AgCuTi4Zr2N2 (space group #139) by PET-MAD-S 1.6 (machine-learned potential) (remark: doubtful: the cell and its end members may not have kept one structure) => ZrTi2AgN–ZrTi2CuN mixing energy (P4/mmm endmembers as reference) 4.307 meV/atom